The Be(Al) defect (site 2 of 2) in Al2 Ca1 O4 (space group P2₁/m, No. 11) (1 in 8) was studied in DFT-HSE06 (remark: doubtful), where its net spin magnetisation per cell equals 1 Bohr magnetons.
The As(Se) defect in ordered Cd₀.₂₅Hg₀.₇₅Se (space group I-42m, No. 121) (1 in 16) was studied in B3LYP (remark: doubtful), where its net spin magnetisation per cell equals 2.999 Bohr magnetons and its maximum spin magnetic moment on a single atom equals 0.302 Bohr magnetons.
Within TPSS, the V(P)⁰ defect (next to 1 Ga and 3 In) in Ga1 In5 P6 (space group C222, No. 21) (24-atom cell) (remark: doubtful) is found to have a net spin magnetisation per cell of 0.333 Bohr magnetons and a maximum spin magnetic moment on a single atom of 0.051 Bohr magnetons.
A neutral As vacancy (site 4 of 5) in GaAl5As5Sb (space group Pm) (48-atom cell) was studied in DFT-r2SCAN, where its net spin magnetisation per cell equals 1 Bohr magnetons and its maximum spin magnetic moment on a single atom equals 0.088 Bohr magnetons.